{"compound": "Cu2MoBr6", "space_group": "R-3", "system": "-2.4% biaxial strain in the (0001) plane", "method": "optB86b-vdW", "magnetization M [Bohr magnetons per atom]": 0.22}
{"compound": "V6CuAu", "space_group": "Pm-3", "method": "optB88-vdW", "remark": "doubtful", "magnetization M [Bohr magnetons per atom]": 0.21}